{"compound": "thorium disilicide", "space_group": "P6/mmm, No. 191", "method": "r²SCAN", "logarithmic mean energy of the phonons that couple in r2SCAN [meV]": 20.0, "London penetration depth without defects in r2SCAN [nm]": 43, "coherence length without defects in r2SCAN [nm]": 1414, "product of λ and the phonons' mean square energy in r2SCAN [meV²]": 360}
{"compound": "Li₂HgPb", "space_group": "Fm3̄m, No. 225", "method": "r²SCAN", "logarithmic mean energy of the phonons that couple in r2SCAN [meV]": 5.9, "London penetration depth without defects in r2SCAN [nm]": 35, "coherence length without defects in r2SCAN [nm]": 210, "spread of the superconducting gap over the Fermi surface in r2SCAN [%]": 32, "product of λ and the phonons' mean square energy in r2SCAN [meV²]": 160}